LiRhAl2 [Fm-3m]
functional: WC
formation enthalpy: -0.70 eV/atom

hexagonal SeTeW [#187]
functional: vdW-DF-cx
average electron effective mass: 0.48 m_e

SiO2 [Fd-3m], -2.4% uniaxial strain along [001]
functional: PBE
average electron effective mass: 0.59 m_e
measured: SiO2 (amorphous): electron mass 0.5 m_e (film, tunnelling effective mass, thermally grown thin oxide, Fowler-Nordheim tunnelling)

rhombohedral Al2N5Sc2Y [#160]
functional: MACE-MPA-0+D3(BJ) (machine-learned potential)
wavenumber of the lowest-lying optical phonon at the Brillouin zone centre (negative if imaginary): 113.8 cm⁻¹